Task: estimate the r²SCAN result for the lutetium yttrium telluride Lu<sub>6</sub>Y<sub>4</sub>Te<sub>15</sub> (C2/m, no. 12).
Answer: r2SCAN high-frequency relative permittivity 8.37

Task: estimate the r²SCAN result for the dysprosium copper sulfide Dy<sub>4</sub>Cu<sub>6</sub>S<sub>9</sub> (P-3m1, no. 164).
Answer: r2SCAN high-frequency relative permittivity 7.94

Task: estimate the r²SCAN result for RbCdBrCl2 (P4/mbm).
Answer: r2SCAN high-frequency relative permittivity 3.27

Task: estimate the r²SCAN result for Sn<sub>2</sub>GeO<sub>6</sub> (P2<sub>1</sub>/c, no. 14).
Answer: r2SCAN high-frequency relative permittivity 4.20